Computed values

gas-phase dissociative electron attachment e⁻ + CoCp2 → CoCp⁻ + Cp by PBE0-D3(BJ)//ωB97X-D3(BJ) (remark: not checked against measurements; a ground state's spin is unsure; a structure keeps a stray imaginary mode) → thermochemical threshold energy at 0 K 2.71 eV
gaseous BHF2⁺, doublet, much stretched, cation of: difluoroborane by ωB97X-D3(BJ) (remark: DFT may falsely share the charge between the ion's pieces) → Hirshfeld charge on the B atom 0.66 e, Hirshfeld charge on the H atom 0.28 e, Hirshfeld charge on each F atom 0.03 e, Hirshfeld spin population on the B atom 0.22, Hirshfeld spin population on the H atom 0.58, Hirshfeld spin population on each F atom 0.10